Computed values

- TiRuNiSi₃ (Pm): MACE-MPA-0 (machine-learned potential) lowest q = 0 optical phonon frequency ν_opt (minus sign if imaginary) 75.29 cm^-1
- Pb2HgSe3 (Immm): MACE-MPA-0 (machine-learned potential) lowest q = 0 optical phonon frequency ν_opt (minus sign if imaginary) -33.78 cm^-1
- α-Ti₃Au (Pm-3m): BLYP lowest q = 0 optical phonon frequency ν_opt (minus sign if imaginary) 121.2 cm^-1
- Cs₂MgSnSe₄ (I-42m): DFT-PBEsol lowest q = 0 optical phonon frequency ν_opt (minus sign if imaginary) 45.58 cm^-1, ε_∞ (isotropic average) 5.217, zero-frequency electronic refractive index (directional average) 2.284
- Mg3SnSe2Te2 (R3m): PET-MAD-S 1.6 (machine-learned potential) lowest q = 0 optical phonon frequency ν_opt (minus sign if imaginary) 50.65 cm^-1
- Ta₄C₃P (R-3m): PET-OMat-S (machine-learned potential) lowest q = 0 optical phonon frequency ν_opt (minus sign if imaginary) 68.57 cm^-1
- ZnHgSSe (P3m1): DFT-r2SCAN lowest q = 0 optical phonon frequency ν_opt (minus sign if imaginary) 34.63 cm^-1
- AuAs₃O₆ (P2/m): SevenNet-l3i5+D3(BJ) (machine-learned potential) (remark: doubtful: it relaxed to a cell whose proportions differ from the given one's by over 8%) lowest q = 0 optical phonon frequency ν_opt (minus sign if imaginary) -161.4 cm^-1
- tetragonal yttrium oxyfluoride (P4/nmm), fixed PuOF cell: DFT-PBEsol lowest q = 0 optical phonon frequency ν_opt (minus sign if imaginary) 33.03 cm^-1
- CrTiBr₅ (Immm): DFT-PBEsol lowest q = 0 optical phonon frequency ν_opt (minus sign if imaginary) -71.69 cm^-1
- Cd₄Sn₄Se₇Te (Pmm2): PET-OMat-S (machine-learned potential) lowest q = 0 optical phonon frequency ν_opt (minus sign if imaginary) -48.13 cm^-1
- Hf₃ZrO₈ (P-42m): DFT-PBEsol lowest q = 0 optical phonon frequency ν_opt (minus sign if imaginary) 82.97 cm^-1, ε_∞ (isotropic average) 5.251, zero-frequency electronic refractive index (directional average) 2.292, birefringence Δn (n_e − n_o) -0.109
- ZnMg₅Se₄Te₂ (P3m1): PET-OMat-S (machine-learned potential) lowest q = 0 optical phonon frequency ν_opt (minus sign if imaginary) 24.35 cm^-1
- BaBiTe2F (C2/m): PET-MAD-S 1.6+D3(BJ) (machine-learned potential) lowest q = 0 optical phonon frequency ν_opt (minus sign if imaginary) 10.51 cm^-1
- Ca₃Zn₂CdS₃Se₃ (Cm): MACE-MPA-0 (machine-learned potential) lowest q = 0 optical phonon frequency ν_opt (minus sign if imaginary) 29.30 cm^-1
- Hg₅STe₄ (Imm2): PET-OMat-S+D3(BJ) (machine-learned potential) lowest q = 0 optical phonon frequency ν_opt (minus sign if imaginary) 12.48 cm^-1
- ZrTiCrC (P-6m2): SevenNet-l3i5 (machine-learned potential) (remark: doubtful: it relaxed to a cell whose proportions differ from the given one's by over 8%) lowest q = 0 optical phonon frequency ν_opt (minus sign if imaginary) 54.06 cm^-1
- ScInGaNiO₆ (R3): PET-OMat-S (machine-learned potential) lowest q = 0 optical phonon frequency ν_opt (minus sign if imaginary) 139.7 cm^-1
- InAl₂As₃ (Imm2), uniaxial strain ε = +1% along [001]: DFT-PBEsol lowest q = 0 optical phonon frequency ν_opt (minus sign if imaginary) 64.89 cm^-1
- Pb₃SnSe₃Te (Amm2): PET-MAD-S 1.6 (machine-learned potential) lowest q = 0 optical phonon frequency ν_opt (minus sign if imaginary) -60.20 cm^-1
- NaHg₂GaSe₃S (Cm): PET-OMat-S (machine-learned potential) lowest q = 0 optical phonon frequency ν_opt (minus sign if imaginary) 16.94 cm^-1
- indium fluoride (R-3c), (0001) biaxial strain, ε = +0.75%: DFT-PBEsol lowest q = 0 optical phonon frequency ν_opt (minus sign if imaginary) 106.9 cm^-1, ε_∞ (isotropic average) 2.331, zero-frequency electronic refractive index (directional average) 1.527, birefringence Δn (n_e − n_o) 0.014; vs experiment: unstrained InF3 (R-3c): refractive index = 1.453 (at 589 nm)
- Sr₂Ge₃O₈ (C2/m): MACE-MPA-0 (machine-learned potential) lowest q = 0 optical phonon frequency ν_opt (minus sign if imaginary) 22.97 cm^-1
- GeHBr₃ (P6₃): r2SCAN+D3(BJ) lowest q = 0 optical phonon frequency ν_opt (minus sign if imaginary) 31.48 cm^-1